Simulation summary

Compound	Symmetry	Method	Calculated smallest direct gap [eV]
Ca2SbBr	P-6m2	DFT-PBEsol	1.334